| compound | symmetry | system | theory | E_surf [J m⁻²] |
|---|---|---|---|---|
| (010) WTiSi2 surface | P-6m2 | 4.5 Å film | PET-OMAD-S (machine-learned potential) | 2.22 |